HSE06 hybrid DFT predicts that oxygen vacancy in amorphous In–Ga–O (In:Ga = 1:2) (180-atom model no. 7, E_F = E_CBM, chemical potential from ½O2) (remark: a learned potential made the glass; not checked against measurements) has a formation energy at the most stable site (charge +2) of 1.99 eV and a formation energy at the most stable site (charge 0) of 2.40 eV.

HISS gives a-In-Ga-Zn-O (In:Ga:Zn = 1:1:2) containing an H_i defect (162-atom model no. 6, E_F = E_CBM, chemical potential from ½H2) (remark: a learned potential made the glass; not checked against measurements) a formation energy at the most stable site (charge +1) of -0.77 eV and a formation energy at the most stable site (charge -1, counting only the hydride at -1) of 0.13 eV.